First-principles data

Task: estimate the RPBE result for the (0001) hexagonal Nb2Ni3Ga surface (P63/mmc) (slab: large).
Answer: ΔE_F (RPBE) -1.595 eV

Task: estimate the r²SCAN result for rhombohedral Sc4SeS2 (R-3m).
Answer: compression modulus 86 GPa

Q: What does r²SCAN give for the (100) monoclinic ScGaO3 surface (C2/m)?
A: The E_vac − E_VBM is 6.74 eV.

Task: estimate the r²SCAN result for the (100) surface of NiPt4 (I4/m).
Answer: workfunction 5.17 eV

Task: estimate the r2SCAN+rVV10 result for a neutral O vacancy in Sr3Ti2O6 (I4/mmm) (O-rich).
Answer: defect formation enthalpy ΔH_f 6.01 eV

Q: What does r²SCAN give for tetragonal SrSmAlO4 (I4mm)?
A: The compression modulus is 169 GPa.

Q: What does r2SCAN+U give for monoclinic Fe7Tc(AsO4)8 (Pm)?
A: The mass per unit volume is 4.43 g/cm3 and the formation energy ΔE_cp relative to the most competing phases is 43 meV/atom.

Task: estimate the r2SCAN for the defects, against the other code's G0W0 band edges result for orthorhombic Sn3GeO8 (Immm).
Answer: p-type doping limit above the G0W0 VBM 1.26 eV and n-type pinning energy below the G0W0 conduction band minimum -2.11 eV